Compound; Space group; Case; Theory; Computed band gap [eV]
ZnHg5Se2Te4; Cm, No. 8; external pressure of 2 GPa; r2SCAN+rVV10; 0.00
W4S3Se5; P3m1; -1.2% biaxial strain in the (0001) plane; HSE06+D3(BJ); 1.14
K2TeBr4I2; I4/m, No. 87; -; DFT-HSE06; 2.48
Pd3AgCu2; P-3m1, No. 164; +3.6% shear, axes [11-20] and [0001]; DFT-HSE06; 0.00